Calculated properties

the reaction Ru(EtCp)(dmpd)* → Ru(CH3C(CH)CHC(CH2)CH3)(EtCp)* + H* on Ru(0001) precovered with 7.5 NH per nm² (1.59 nm² cell, dmpd: 2,4-dimethylpentadienyl) was studied in harmonic transition-state theory on RPBE//rev-vdW-DF2 (remark: may be too fast, as any rise to the separated fragments isn't counted; the reactant is unbound in this method, so this means little), where its log10 of the rate constant of the forward reaction in s⁻¹ at 200 °C equals -3.2, its log10 of the rate constant of the forward reaction in s⁻¹ at 300 °C equals -0.4 and its log10 of the rate constant of the forward reaction in s⁻¹ at 400 °C equals 1.6.
CH3CH(CH)NC(CH3)NCH(CH3)CH3* → CH3CH(CH3)NC(CH3)N* + CH3CHCH* on Al/Co-terminated CoAl(110) was studied in harmonic transition-state theory on rev-vdW-DF2 (remark: this method missed its lab check on barriers; the program warned about an electronic state), where its log10 of the rate constant of the forward reaction in s⁻¹ at 200 °C equals 5.7, its log10 of the rate constant of the forward reaction in s⁻¹ at 300 °C equals 7.0, its log10 of the rate constant of the forward reaction in s⁻¹ at 400 °C equals 8.0 and its log10 of the reverse rate constant in s⁻¹ at 300 °C, per site at unit coverages equals -0.3.
the reaction Rh(acac)(cod)* → Rh(cyclo[CH2CH2CHCHCH2CHCHCH])(acac)* + H* on Rh(111) (acac: acetylacetonate, cod: 1,5-cyclooctadiene) was studied in harmonic transition-state theory on optB88-vdW//rev-vdW-DF2 (remark: the same calculation in rev-vdW-DF2 missed its lab check on barriers), where its log10 of the rate constant of the forward reaction in s⁻¹ at 200 °C equals 4.9, its log10 of the rate constant of the forward reaction in s⁻¹ at 300 °C equals 6.2, its log10 of the rate constant of the forward reaction in s⁻¹ at 400 °C equals 7.2, its log10 of the reverse rate constant in s⁻¹ at 300 °C, per site at unit coverages equals 3.7 and its base-10 logarithm of the reactive sticking coefficient at 300 °C equals 0.0.
the reaction Mo(CH3NCH2)(N(CH3)2)3* → Mo(N(CH3)2)3* + CH3NCH2* on Mo(110) was studied in harmonic transition-state theory on r2SCAN+rVV10//rev-vdW-DF2 (remark: the same calculation in rev-vdW-DF2 missed its lab check on barriers), where its log10 of the rate constant of the forward reaction in s⁻¹ at 200 °C equals 8.4, its log10 of the rate constant of the forward reaction in s⁻¹ at 300 °C equals 9.3, its log10 of the rate constant of the forward reaction in s⁻¹ at 400 °C equals 10.0 and its log10 of the reverse rate constant in s⁻¹ at 300 °C, per site at unit coverages equals -1.6.
SiH2Cl2* → SiH2Cl* + Cl* on Si-terminated C54-TiSi2(111) with preadsorbed N(CH3)2 at 3.7 nm⁻² (1.36 nm² surface supercell) was studied in harmonic transition-state theory on RPBE//rev-vdW-DF2 (remark: an adsorbed state may be short-lived; it may split as it lands; the layer rearranges into a higher form than its reference, and a lower one may exist; the reactant is unbound in this method, so this means little), where its log10 of the rate constant of the forward reaction in s⁻¹ at 200 °C equals -7.5, its log10 of the rate constant of the forward reaction in s⁻¹ at 300 °C equals -4.2 and its log10 of the rate constant of the forward reaction in s⁻¹ at 400 °C equals -1.9.
the reaction AlHI* → AlI* + H* on Al/Ni-terminated NiAl(110) was studied in harmonic transition-state theory on rev-vdW-DF2 (remark: this method missed its lab check on barriers), where its log10 of the rate constant of the forward reaction in s⁻¹ at 200 °C equals 12.7, its log10 of the rate constant of the forward reaction in s⁻¹ at 300 °C equals 12.8, its log10 of the rate constant of the forward reaction in s⁻¹ at 400 °C equals 12.9 and its log10 of the reverse rate constant in s⁻¹ at 300 °C, per site at unit coverages equals 11.3.
Within harmonic transition-state theory on rev-vdW-DF2, the decomposition of surface-bound SiCl3OH to surface-bound SiCl3 and OH on silicon-terminated Mo3Si(110) (remark: this method missed its lab check on barriers; the barrier may be too low, as DFT didn't follow the whole path; DFT didn't follow the whole path) is found to have a log10 of the rate constant of the forward reaction in s⁻¹ at 200 °C of 9.1, a log10 of the rate constant of the forward reaction in s⁻¹ at 300 °C of 9.5, a log10 of the rate constant of the forward reaction in s⁻¹ at 400 °C of 9.9, a log10 of the reverse rate constant in s⁻¹ at 300 °C, per site at unit coverages of 3.4 and a base-10 logarithm of the reactive sticking coefficient at 300 °C of -2.8.
Within harmonic transition-state theory on RPBE//rev-vdW-DF2, the reaction SiF2* → SiF* + F* on Ir(211) is found to have a log10 of the rate constant of the forward reaction in s⁻¹ at 200 °C of 2.6, a log10 of the rate constant of the forward reaction in s⁻¹ at 300 °C of 4.3, a log10 of the rate constant of the forward reaction in s⁻¹ at 400 °C of 5.5, a log10 of the reverse rate constant in s⁻¹ at 300 °C, per site at unit coverages of 6.3 and a base-10 logarithm of the reactive sticking coefficient at 300 °C of 0.0.
Within harmonic transition-state theory on r2SCAN+rVV10//rev-vdW-DF2, Ti(NH2)Br* → TiBr* + NH2* on N/Ti-terminated TiN(100) (remark: the same calculation in rev-vdW-DF2 missed its lab check on barriers) is found to have a log10 of the rate constant of the forward reaction in s⁻¹ at 200 °C of -8.5, a log10 of the rate constant of the forward reaction in s⁻¹ at 300 °C of -4.7, a log10 of the rate constant of the forward reaction in s⁻¹ at 400 °C of -2.0 and a log10 of the reverse rate constant in s⁻¹ at 300 °C, per site at unit coverages of 10.3.
Within harmonic transition-state theory on RPBE//rev-vdW-DF2, the reaction Al(EtCp)I2* → AlI2* + (EtCp)* on Al/Ir-terminated IrAl(110) (remark: the barrier may be too low, as DFT didn't follow the whole path; the barrier may be far too high, as the path may not begin at the reactant's lowest pose) is found to have a log10 of the rate constant of the forward reaction in s⁻¹ at 200 °C of 0.9, a log10 of the rate constant of the forward reaction in s⁻¹ at 300 °C of 3.0, a log10 of the rate constant of the forward reaction in s⁻¹ at 400 °C of 4.5, a log10 of the reverse rate constant in s⁻¹ at 300 °C, per site at unit coverages of 1.4 and a base-10 logarithm of the reactive sticking coefficient at 300 °C of -3.5.
the reaction CH3CHCHC* → CH2CHCHC* + H* on Al/Rh-terminated RhAl(110) was studied in harmonic transition-state theory on optB88-vdW//rev-vdW-DF2 (remark: the same calculation in rev-vdW-DF2 missed its lab check on barriers; the barrier may be far too high, as the path may not begin at the reactant's lowest pose), where its log10 of the rate constant of the forward reaction in s⁻¹ at 200 °C equals 5.7, its log10 of the rate constant of the forward reaction in s⁻¹ at 300 °C equals 6.9, its log10 of the rate constant of the forward reaction in s⁻¹ at 400 °C equals 7.9 and its log10 of the reverse rate constant in s⁻¹ at 300 °C, per site at unit coverages equals 7.4.
the surface reaction BH2_ads → BH_ads + H_ads on single-crystal Ni(111) was studied in harmonic transition-state theory on rev-vdW-DF2 (remark: this method missed its lab check on barriers), where its log10 of the rate constant of the forward reaction in s⁻¹ at 200 °C equals 12.4, its log10 of the rate constant of the forward reaction in s⁻¹ at 300 °C equals 12.6, its log10 of the rate constant of the forward reaction in s⁻¹ at 400 °C equals 12.7 and its log10 of the reverse rate constant in s⁻¹ at 300 °C, per site at unit coverages equals 10.5.
Within harmonic transition-state theory on optB88-vdW//rev-vdW-DF2, the reaction Al(N(CH3)2)(Cp)* → Al(Cp)* + N(CH3)2* on Al/Sc-terminated Al3Sc(111) (remark: the same calculation in rev-vdW-DF2 missed its lab check on barriers) is found to have a log10 of the rate constant of the forward reaction in s⁻¹ at 200 °C of 6.3, a log10 of the rate constant of the forward reaction in s⁻¹ at 300 °C of 7.6, a log10 of the rate constant of the forward reaction in s⁻¹ at 400 °C of 8.6 and a log10 of the reverse rate constant in s⁻¹ at 300 °C, per site at unit coverages of 9.6.
AlBrI2* -> AlBrI* + I* on γ-TiAl(110) with Al termination was studied in harmonic transition-state theory on optB88-vdW//rev-vdW-DF2 (remark: the same calculation in rev-vdW-DF2 missed its lab check on barriers; the saddle is mainly another motion than the bond's breaking), where its log10 of the rate constant of the forward reaction in s⁻¹ at 200 °C equals 11.9, its log10 of the rate constant of the forward reaction in s⁻¹ at 300 °C equals 12.0, its log10 of the rate constant of the forward reaction in s⁻¹ at 400 °C equals 12.0, its log10 of the reverse rate constant in s⁻¹ at 300 °C, per site at unit coverages equals 11.4 and its base-10 logarithm of the reactive sticking coefficient at 300 °C equals 0.0.
the surface reaction Al(CH3)Cl2_ads → Al(CH3)Cl_ads + Cl_ads on single-crystal Cu(111) was studied in harmonic transition-state theory on RPBE//rev-vdW-DF2, where its log10 of the rate constant of the forward reaction in s⁻¹ at 200 °C equals 9.5, its log10 of the rate constant of the forward reaction in s⁻¹ at 300 °C equals 10.1, its log10 of the rate constant of the forward reaction in s⁻¹ at 400 °C equals 10.5, its log10 of the reverse rate constant in s⁻¹ at 300 °C, per site at unit coverages equals 11.6 and its base-10 logarithm of the reactive sticking coefficient at 300 °C equals -5.8.
the decomposition of surface-bound CH2NCH2 to surface-bound CH2N and CH2 on silicon-terminated NiSi2(111) was studied in harmonic transition-state theory on optB88-vdW//rev-vdW-DF2 (remark: the same calculation in rev-vdW-DF2 missed its lab check on barriers), where its log10 of the rate constant of the forward reaction in s⁻¹ at 200 °C equals 0.9, its log10 of the rate constant of the forward reaction in s⁻¹ at 300 °C equals 3.3, its log10 of the rate constant of the forward reaction in s⁻¹ at 400 °C equals 5.0 and its log10 of the reverse rate constant in s⁻¹ at 300 °C, per site at unit coverages equals 3.7.